Computed values

Crystal, Method, Remark, "ΔE_sub (Pd from Pd(s), Ir to Ir(s)) [eV]", Segregation energy E_seg with respect to the same type of site at a depth of 4.6 Å (negative if this site is favoured) [eV]
Pd substituting for one Ir atom 2.2 Å beneath the stepped Ir(211) surface, RPBE on rescaled rev-vdW-DF2 geometries, the same calculation in rev-vdW-DF2 missed its lab check on pure metals, 0.32, -0.16